We ran r²SCAN+rVV10 on TlSr4Sb3O (I4/mcm) and found that its occupation n_5p per Sb atom is 4.3, its occupied Sb 5p band centre relative to EF is -2.62 eV, its occupation n_2p per O atom is 5.4 and its occupied O 2p band centre relative to EF is -4.06 eV.

When LiCaN (Pnma) is calculated with r2SCAN, the occupation n_2p per N atom is 4.9 and the DOS-weighted average of E − E_VBM over occupied N 2p states is -0.80 eV.

When InK6Te4Cl (P63mc) is calculated with r²SCAN+rVV10, the occupation n_3p per K atom is 6.0, the DOS-weighted average of E − E_VBM over occupied K 3p states is -13.55 eV, the occupation n_5s per In atom is 1.1, the DOS-weighted average of E − E_VBM over occupied In 5s states is -5.43 eV, the occupation n_5p per In atom is 1.9 and the occupation n_5s per Te atom is 1.8.

When C12H15N7O2 (P21/m) is calculated with r²SCAN+rVV10, the occupation n_2p per C atom is 2.5, the DOS-weighted average of E − E_VBM over occupied C 2p states is -5.82 eV, the occupation n_1s per H atom is 0.6, the DOS-weighted average of E − E_VBM over occupied H 1s states is -6.08 eV, the occupation n_2p per O atom is 4.7 and the DOS-weighted average of E − E_VBM over occupied O 2p states is -3.46 eV.

When Pt6AuIn (P4/mmm) is calculated with r2SCAN, the occupation n_5p per In atom is 2.1 and the occupied In 5p band centre relative to EF is -4.81 eV.

We ran r²SCAN+rVV10 on Ag2RbCs3P2 (Pm) and found that its occupation n_5p per Cs atom is 5.9, its DOS-weighted average of E − E_VBM over occupied Cs 5p states is -9.74 eV, its occupation n_4p per Rb atom is 6.0, its DOS-weighted average of E − E_VBM over occupied Rb 4p states is -12.47 eV, its occupation n_4d per Ag atom is 9.8 and its DOS-weighted average of E − E_VBM over occupied Ag 4d states is -4.19 eV.

When RuGaBiO6 (P42nm) is calculated with r2SCAN, the occupation n_6s per Bi atom is 1.2, the DOS-weighted average of E − E_VBM over occupied Bi 6s states is -9.38 eV, the occupation n_6p per Bi atom is 1.1, the DOS-weighted average of E − E_VBM over occupied Bi 6p states is -5.18 eV, the occupation n_4s per Ga atom is 0.5 and the DOS-weighted average of E − E_VBM over occupied Ga 4s states is -6.90 eV.

We ran r²SCAN+U on ZnFe2O4 (R3m) and found that its occupation n_3d per Zn atom is 9.9, its DOS-weighted average of E − E_VBM over occupied Zn 3d states is -4.59 eV, its occupation n_3d per Fe atom is 5.7, its DOS-weighted average of E − E_VBM over occupied Fe 3d states is -5.98 eV, its occupation n_2p per O atom is 5.2 and its DOS-weighted average of E − E_VBM over occupied O 2p states is -3.25 eV.

When FeCo6Pt (C2/m) is calculated with r2SCAN, the occupation n_3d per Fe atom is 6.7, the occupied Fe 3d band centre relative to EF is -3.02 eV, the occupation n_3d per Co atom is 7.7, the occupied Co 3d band centre relative to EF is -2.84 eV, the occupation n_5d per Pt atom is 9.0 and the occupied Pt 5d band centre relative to EF is -4.34 eV.

We ran r²SCAN+U on Co3Na5F14 (P21/c) and found that its occupation n_3d per Co atom is 6.6, its DOS-weighted average of E − E_VBM over occupied Co 3d states is -4.38 eV, its occupation n_2p per F atom is 5.7 and its DOS-weighted average of E − E_VBM over occupied F 2p states is -2.14 eV.

We ran r2SCAN on CrBa3N4 (Pbca) and found that its occupation n_5p per Ba atom is 5.9, its DOS-weighted average of E − E_VBM over occupied Ba 5p states is -11.96 eV, its occupation n_3d per Cr atom is 4.4, its DOS-weighted average of E − E_VBM over occupied Cr 3d states is -2.84 eV, its occupation n_2p per N atom is 4.4 and its DOS-weighted average of E − E_VBM over occupied N 2p states is -1.65 eV.

We ran r2SCAN on Sn3GaBa4 (Pmm2) and found that its occupation n_5p per Ba atom is 6.0, its occupied Ba 5p band centre relative to EF is -14.18 eV, its occupation n_4s per Ga atom is 1.5, its occupied Ga 4s band centre relative to EF is -5.58 eV, its occupation n_4p per Ga atom is 2.7 and its occupied Ga 4p band centre relative to EF is -1.40 eV.

When TlCdFe2I8 (P1) is calculated with r²SCAN+U+rVV10, the occupation n_6s per Tl atom is 2.0, the DOS-weighted average of E − E_VBM over occupied Tl 6s states is -3.92 eV, the occupation n_6p per Tl atom is 0.9, the occupation n_4d per Cd atom is 10, the DOS-weighted average of E − E_VBM over occupied Cd 4d states is -8.05 eV and the occupation n_3d per Fe atom is 6.2.

When ReEuBa2O6 (Fm-3m) is calculated with r2SCAN, the occupation n_5d per Re atom is 4.1, the occupied Re 5d band centre relative to EF is -5.83 eV, the occupation n_2p per O atom is 5.0 and the occupied O 2p band centre relative to EF is -4.60 eV.

When In2AuTe4 (P3m1) is calculated with r²SCAN+rVV10, the occupation n_5d per Au atom is 9.6, the occupied Au 5d band centre relative to EF is -4.22 eV, the occupation n_5s per In atom is 1.1, the occupied In 5s band centre relative to EF is -6.34 eV, the occupation n_5p per In atom is 1.8 and the occupation n_5s per Te atom is 1.8.

We ran r2SCAN on Al12Cu7Y2 (P-3) and found that its occupation n_4d per Y atom is 2.2, its occupied Y 4d band centre relative to EF is -2.54 eV, its occupation n_3d per Cu atom is 9.7, its occupied Cu 3d band centre relative to EF is -4.09 eV, its occupation n_3p per Al atom is 2.4 and its occupied Al 3p band centre relative to EF is -3.77 eV.